First-principles data

We ran r²SCAN on tetragonal Au4Ba2SbSn3 (P-4m2) and found that its interband part of Im ε(ω) at a photon energy of 3 eV is 11 and its interband part of Im ε(ω) at a photon energy of 5 eV is 6.5.